DFT results

When BePd₂ (#139) is calculated with HSE06 (remark: not checked against measurements), the ballistic conductance per area (across the (001) plane) is 0.763 ×10¹⁵ S/m², the ballistic conductance per area (across the (100) plane) is 0.837 ×10¹⁵ S/m², the ballistic conductance per area (across the (110) plane) is 0.819 ×10¹⁵ S/m², the ballistic conductance per area (across the (101) plane) is 0.815 ×10¹⁵ S/m², the ballistic conductance per area (across the (111) plane) is 0.825 ×10¹⁵ S/m² and the ballistic conductance per area (mean over all planes) is 0.813 ×10¹⁵ S/m².
We ran PBEsol on a 5-atom Ni cluster on Ti(0001) (lowest form found, unreacted with the surface) (remark: the same calculation in r2SCAN+rVV10 missed its lab check; the program warned about an electronic state; the slab's magnetism may be an artefact) and found that its binding energy per atom against isolated adatoms (positive if bound) is 0.16 eV, its energy to detach one atom as an isolated adatom is 0.23 eV, its energy per atom relative to the bulk metal is -0.31 eV, its binding energy per atom against free atoms (positive if bound) is 5.77 eV and its energy to split into adsorbed clusters of 3 and 2 atoms is 0.37 eV.
When the reaction [C5H7O2]* + Ru(dmbd)(CO)3 → [C5H7O2]Ru(dmbd)(CO)2* + CO (Ru(dmbd)(CO)3 = tricarbonyl(2,3-dimethylbutadiene)ruthenium) at a full inhibitor layer of acetylacetone (enol) (bound by Hacac + NH2* → C5H7O2* + NH3; 3.4 per nm²), less one molecule per cell, on a-Si₃N₄ with 4.3 NH₂/nm² and 4.3 NH/nm² (10 Pa gas pressure, 1.16 nm² cell) is calculated with transition-state theory on optB88-vdW//r2SCAN+rVV10 (remark: not checked against measurements; an unconfirmed saddle; its edge-sharing tetrahedra may be unusually reactive; one patch of a glass that a learned potential made; the slab has a lower form; with estimated vibrations), the log10 of the net rate per site in s⁻¹, ignoring competing reactions (150 °C) is -11.5, the log10 of the net rate per site in s⁻¹, ignoring competing reactions (250 °C) is -9.4 and the log10 of the net rate per site in s⁻¹, ignoring competing reactions (350 °C) is -7.9.
When a free-standing (100) slab of monoclinic (P21/c) HfO₂ with 6 cation layers (under +1.5% biaxial strain, clean surfaces) is calculated with r2SCAN+rVV10 (remark: not checked against measurements), the effective coordination number in cation layer 1 (counted from the surface, mean of both faces) is 5.1, the effective coordination number in cation layer 2 (counted from the surface, mean of both faces) is 6.6 and the effective coordination number in cation layer 3 (counted from the surface, mean of both faces) is 6.7.
We ran r2SCAN-D4/SMD//B3LYP-D4 with no outer waters and a literature proton hydration energy on H⁺ release by C₅H₁₀NO₄⁺ in water to form its conjugate base C₅H₉NO₄ (ligand, in any protonation state: L-glutamate) (remark: the same calculation in ωB97M-V/SMD missed its lab check; the method's mean absolute error on like measurements is 3.4 log units) and found that its pKa at 25 °C is 1.8.
We ran B2GP-PLYP-D3(BJ)//ωB97X-D3(BJ) on gaseous Al(iBu)Cl2 (name: dichloro(isobutyl)aluminium) (remark: not checked against measurements) and found that its adiabatic electron affinity is 0.81 eV and its anion vertical detachment energy is 1.90 eV.
We ran transition-state theory on rev-vdW-DF2//r2SCAN+rVV10 on HfCl4 adsorbed on a full inhibitor layer of butanal (bound by butanal → C4H7O* + H*; 3.8 per nm²), less one molecule per cell, on clean C54-TiSi₂(001) (1.57 nm² of surface per supercell) (remark: not checked against measurements; the inhibitors move aside, over an unknown barrier; the slab has a lower form; with estimated vibrations) and found that its Arrhenius activation energy of molecular desorption (250 °C) is 1.50 eV, its log10 of the rate constant of molecular desorption in s⁻¹ (150 °C) is -0.3, its log10 of the rate constant of molecular desorption in s⁻¹ (250 °C) is 3.2 and its log10 of the rate constant of molecular desorption in s⁻¹ (350 °C) is 5.5.
We ran LDA on r2SCAN+rVV10 geometries on Hf substituting for Al at the 180° domain wall on (101̄0) in wurtzite AlN (zigzag inversion domain boundary (IDB*), charge state q = +1, one defect per 93 Å² of wall, planar wall motion) (remark: not checked against measurements; uncorrected for its images' field, which can attract the wall) and found that its barrier for the wall to step through the defect (easier direction) is 2.717 eV, its barrier for the wall to step through the defect (harder direction) is 2.743 eV, its highest overall climb for the wall to pass the defect (easier direction) is 3.040 eV and its highest overall climb for the wall to pass the defect (harder direction) is 3.063 eV.